Simulation summary

| crystal | case | method | remark | isotropic ¹⁷O hyperfine coupling a [MHz] | axial ¹⁷O hyperfine coupling b (A∥ = a + 2b) [MHz] |
|---|---|---|---|---|---|
| alpha-quartz SiO₂ | Hᵢ-B_{Si} pair, charge -1, spin 1/2, about C1 symmetry, nucleus: O with 1 B at 1.47 Å and 1 Si at 1.58 Å, 2.21 Å from the atom with the most spin | r2SCAN on HSE06 geometries | this charge is never the stable one; in a test radical the isotropic part was over 25% off the all-electron value | -23.6 | -8.12 |